Calculated properties

Formula & Case & Functional & Remark & Result \\
\hline
non-crystalline In–Ga–Zn oxide with [In]:[Ga]:[Zn] = 2:1:2 & In atom (neighbours O at 2.09, 2.11, 2.12, 2.19 and 2.24 Å; nearest metal Ga at 3.25 Å; 2.36 Å from the defect) at an O vacancy (charge +2; the missing O was bonded to 2 In, 1 Ga and 1 Zn; nearest metals Zn at 2.0 Å, Ga at 2.4 Å, In at 2.4 Å, In at 2.4 Å and Zn at 3.2 Å) & HSE06 on r2SCAN geometries & such values missed their lab check, which had only other elements; a learned potential made the glass; includes a lasting rearrangement of the glass & nuclear quadrupole interaction constant C_Q(¹¹⁵In) 241 MHz; quadrupolar asymmetry parameter η$_Q$ 0.27 \\
organosilicate glass (SiCOH) with CH3/Si = 1 (Si$_{22}$C$_{22}$O$_{33}$H$_{66}$ model) & one He atom & PBE0-D3(BJ) on r2SCAN+rVV10 geometries & not checked against measurements; the glass is a bond-switching model & energy of solution at the energetically preferred site (w.r.t. the free gas, negative means bound, median of 5 model cells) -0.04 eV \\